| Formula | System | Functional | Remark | Result |
|---|---|---|---|---|
| aqueous reaction with reactants H₂O₂ and SiF₂(OH)₂ and products H₂O and SiF₂(OH)(OOH) | undissociated molecules at 1 mol/L in pure water, no explicit solvent | LC-ωPBE-D3(BJ)/SMD//B3LYP-D4 | checked against only a few measurements | free energy of reaction ΔGr (T = 25 °C) 38.4 kJ/mol |
| α-alumina | C_O–F_O center, in its lowest form at each charge | HSE06 | the spin is unsure; not checked against measurements | relaxation volume ΔV_rel of the +1 charge state, Fermi energy at the valence band edge 7.0 Å^3; trace of the relaxation volume tensor for q = +1, EF at the CBM 15.2 Å^3 |